{"compound": "Mn1 Nb1 Ru3 Ta1", "space_group": "I4/mmm, tetragonal", "method": "PBEsol+SOC", "DOS within ~0.4 eV of E_F [states/eV per atom]": 0.716, "max. atomic spin moment m_s [μB]": 3.544, "magnitude of the largest atomic orbital magnetic moment [μB]": 0.027, "mixing energy relative to Ta₂MnRu₃ and Nb₂MnRu₃ in the P4/mmm structure [meV atom⁻¹]": -0.089}
{"compound": "Al8 Co1 La2", "space_group": "P4/mmm, tetragonal", "method": "MS-B86bl", "DOS within ~0.4 eV of E_F [states/eV per atom]": 0.344}
{"compound": "Sc4In3AlN8", "space_group": "Pmm2", "method": "r²SCAN", "lattice parameter along the a axis [Å]": 3.189, "lattice constant b [Å]": 6.407, "c-axis lattice parameter [Å]": 9.005}
{"compound": "S1 Se3 Ta1 W1", "space_group": "P3m1, trigonal", "system": "Ga_W (next to 6 Se), sublattice concentration 1/6", "method": "rVV10", "substitutional energy [eV]": 3.10}
{"compound": "Ge2 O7 Sn1 Zr1", "space_group": "C2, monoclinic", "system": "neutral Snᵢ, 33-atom supercell, referenced to the pure elements", "method": "LDA", "remark": "doubtful: it includes the strain energy of another functional's geometry", "defect formation energy [eV]": 2.62}
{"compound": "Sc3Ir2CoSn3", "space_group": "P-62m", "system": "Nb substituting for Sc, 1 in 9", "method": "HSE03", "remark": "doubtful", "DOS within ~0.4 eV of E_F [states/eV per atom]": 0.163, "net μ_spin per cell [μB]": 2.051, "max. atomic spin moment m_s [μB]": 1.122}
{"compound": "Ga6P5As", "space_group": "P31m", "system": "Sn substituting for P (site 2 of 2), 1 in 15", "method": "r2SCAN+D3(BJ)-ATM", "substitutional energy [eV]": 2.42}
{"compound": "Co7 Ir1 Ni2", "space_group": "C2/m, monoclinic", "system": "(110) face, 9.8 Å thick film", "method": "r²SCAN", "DOS within ~0.2 eV of E_F [states/eV per atom]": 0.923, "spin polarization near E_F [%]": -62.55, "max. atomic spin moment m_s [μB]": 2.174}